First-principles data

a-InGaZnO4 (cooling rate 270 K/ps), 24 Zn atoms, defect-free, melt-quenched sample 8 | r2SCAN meta-GGA (remark: not checked against measurements; a learned potential made the glass) | std dev of initial-state ΔBE(Zn 1s) over atomic sites 0.29 eV | minimum initial-state Zn 1s binding energy shift relative to the mean -0.72 eV | maximum initial-state Zn 1s binding-energy shift relative to the mean over these atoms 0.54 eV